First-principles data

Calculations on an Os_Hf center in monoclinic HfO2 [P2_1/c] (charge +3, spin 1/2, about C1 symmetry, nucleus: O with 1 Os at 1.83 Å and 2 Hf at 2.27 to 2.28 Å, 1.83 Å from the atom with the most spin) with DD-PBE0 on HSE06 geometries yield an isotropic ¹⁷O hyperfine coupling a of 0.67 MHz, an axial ¹⁷O hyperfine coupling b (A∥ = a + 2b) of -13.0 MHz, a quadrupole coupling eQVzz/h of ¹⁷O of 6.23 MHz and a net spin on the atom (in its Voronoi cell) of 0.025 electrons.